First-principles data

Compound, Symmetry, Case, Functional, Remark, Energy of formation [eV]
TaTi₃Ge₂Si₆, C222, "V_Ge⁰, 24-atom cell, μ_i = μ_i(pure element)", MACE-MPA-0 (machine-learned potential), -, 1.64
intermetallic ScTi₂Ga₄, I4/mmm, "Ga_Sc⁰, 28-atom cell, μ_i = μ_i(pure element)", LDA, doubtful: it includes the strain energy of another functional's geometry, 2.59
Zr4GaSb, P4/mcc, "neutral Sb vacancy, 24-atom cell, from the pure elements", PET-MAD-S 1.6 (machine-learned potential), -, 2.22
TiSi₃O₈, Pmmm, "V_O⁰ (site 2 of 4), 36-atom cell, μ_i = μ_i(pure element)", TPSS, doubtful: it includes the strain energy of another functional's geometry, 6.00
intermetallic Au₅Ag₄In₃, Cm, "V_In⁰ (next to 3 Ag, 3 Au and 6 In), 36-atom cell, μ_i = μ_i(pure element)", PET-OMat-S (machine-learned potential), doubtful: a label or description may not fit the structure that was computed, 0.51
AlGa₃P₂Sb₂, Pm, "P_Sb⁰ (next to 4 Ga), 32-atom cell, μ_i = μ_i(pure element)", HSE06, doubtful: it includes the strain energy of another functional's geometry, -0.57
La₂Mn₃RhP₄ (lanthanum manganese rhodium phosphide), P4̄m2, "Rh_Mn⁰ (site 3 of 3), 30-atom cell, μ_i = μ_i(pure element)", r2SCAN, "doubtful: the cells may be in different spin or electronic states, so their differences needn't come from the stated change", -2.36
Bi₂KSbO₆, R3, "V_K⁰, 40-atom cell, μ_i = μ_i(pure element)", OFR2, doubtful: it includes the strain energy of another functional's geometry, 3.52